Calculated properties

HSE06+SOC predicts that conduction-band electrons in Sr₂ZnTe₂F₂ [P4̄m2, no. 115] has a peak relaxation-time-normalized power factor at 300 K of 19 ×10¹⁰ W/(m K² s), a peak relaxation-time-normalized power factor at 600 K of 50 ×10¹⁰ W/(m K² s) and a peak relaxation-time-normalized power factor at 900 K of 76 ×10¹⁰ W/(m K² s).
r²SCAN+SOC predicts that conduction-band electrons in BaSc₂S₄ [Pnma, no. 62] has a peak relaxation-time-normalized power factor at 300 K of 4.1 ×10¹⁰ W/(m K² s), a peak relaxation-time-normalized power factor at 600 K of 10 ×10¹⁰ W/(m K² s) and a peak relaxation-time-normalized power factor at 900 K of 17 ×10¹⁰ W/(m K² s).
HSE06+SOC gives holes in CaAu2SnSe4 [I222] a peak relaxation-time-normalized power factor at 300 K of 4.3 ×10¹⁰ W/(m K² s), a peak relaxation-time-normalized power factor at 600 K of 10 ×10¹⁰ W/(m K² s) and a peak relaxation-time-normalized power factor at 900 K of 17 ×10¹⁰ W/(m K² s).
r²SCAN+SOC gives conduction-band electrons in BeCN₂ [I4̄2d, no. 122] a maximum power factor per unit relaxation time (PF/τ) for Seebeck magnitudes ≥ 100 μV/K at 300 K of 8.4 ×10¹⁰ W/(m K² s).